{"compound": "RhPt2Ge2", "space_group": "P-3m1", "method": "HSE", "E_form [eV/atom]": -0.44}
{"compound": "AuC4N3", "space_group": "Ima2", "method": "PET-OMat-S+D3(BJ) (machine-learned potential)", "remark": "without LO-TO splitting", "highest Γ-point phonon frequency [1/cm]": 2302}
{"compound": "Li2CdCl2Br2", "space_group": "Cmmm", "method": "MS1", "m_e* [m_e]": 0.38}
{"compound": "Ta5TiC3", "space_group": "P3m1", "method": "r²SCAN", "atomic volume [A^3/atom]": 13.7}
{"compound": "Na2CdSiSe4", "space_group": "I-42m", "method": "N12", "m_e* [m_e]": 0.20}
{"compound": "K2CrO2", "space_group": "P-3m1", "method": "GGA-PBEsol", "magnetization M [μB per atom]": 0.59}
{"compound": "YAlO3", "space_group": "R-3", "method": "LDA", "remark": "doubtful", "m_e* [m_e]": 2.00}
{"compound": "BaBe2Sb2", "space_group": "I4/mmm", "method": "GGA-PBEsol", "E_form [eV/atom]": -0.34}
{"compound": "ordered Ti0.5Zr0.5Se0.5Te1.5", "space_group": "P3m1", "method": "LDA", "E_form [eV/atom]": -0.80}
{"compound": "MgWO4", "space_group": "I41/a", "method": "r²SCAN", "static dielectric constant": 18.8, "expt.": "MgWO4 (P2/c): static permittivity 18 (298 K, eps22 component, 5-500 kHz)"}
{"compound": "ZrFe4Pd", "space_group": "F-43m", "method": "GGA-PBEsol", "E_form [eV/atom]": -0.22}
{"compound": "Cd2MgSe3", "space_group": "Imm2", "method": "DD-r2SCANH", "computed E_g (direct) [eV]": 2.676}